Computed values

Within r2SCAN, amorphous indium zinc oxide (1:2 In:Zn) with one O replaced by N (charge +1, as N bonded to an O, with O bonded to Zn at 1.96 Å, Zn at 2.05 Å, and N bonded to Zn at 1.92 Å, In at 2.09 Å, In at 2.19 Å) (remark: a learned potential made the glass) is found to have an O–N bond distance of 1.499 Å, a highest harmonic LVM wavenumber of the defect in a rigid host of 817 cm-1, a Bader charge q_Bader of that O of -0.85 e and a Bader charge q_Bader of that N of -0.87 e.